formula; space group; functional; result
Ni8PdPt6; C2/m, no. 12; HSE06; calculated band gap 0.00 eV
PON; P1; r2SCAN; cell volume per atom 12.5 Å³ per atom